{"compound": "CdNiC2N2", "space_group": "P31m", "method": "the learned potential PET-OMATPES, at its own relaxed structure and not DFT's", "equilibrium volume predicted by a machine-learned interatomic potential [A^3/atom]": 13.81}